Simulation summary

Within DFT (PBEsol), spinel nickel germanate (under an applied pressure of 5 GPa) is found to have a computed band gap of 0.59 eV.
Within TASK, Al$_{4}$GeO$_{4}$ in Cmc2$_{1}$, no. 36 (remark: doubtful) is found to have a hole mass (harmonic mean over directions) of 4.542 m_e.